{"formula": "the aqueous cleavage of the Ti-O bond of Ti(OH)3-OTi(OH)3 (a cluster model of TiO2) by acid hydrolysis with H3O⁺", "case": "6 further explicit waters, etchant at 1 mol/L, hydrolysis", "xc": "ωB97M-V/SMD//B3LYP-D4", "remark": "this method missed its lab check; includes the metal's uptake of water; the metal may hold too few waters; forms with a further bridge, which can be much lower, were left out", "G_rel of the reactant complex (RC) at 25 °C, with the infinitely separated reactants set to zero [kJ/mol]": -44.2, "free energy barrier to Ti–O bond breaking measured from the isolated reactants at 25 °C [kJ/mol]": 8.0, "free energy of the product complex with respect to the isolated reactants at 25 °C [kJ/mol]": -7.7}